With PBE+D3, we obtain for CuRb2SbCl6 (space group No. 164) (remark: doubtful: it includes the strain energy of another functional's geometry) a formation energy of -1.3 eV per atom.